DFT results

When EuH2 (Pnma) (+0.75% biaxial strain in the (001) plane) is calculated with SevenNet-l3i5+D3(BJ) (machine-learned potential), the elastic strain energy is 0.369 meV atom⁻¹ and the mean in-plane normal stress in the tension-positive convention is 0.602 GPa.